DFT results

Q: What does DFT-r2SCAN give for monoclinic Pt15ZnSc8 (No. 5)?
A: The cell length a is 5.629 Å, the b is 24.70 Å and the c-axis length is 5.629 Å.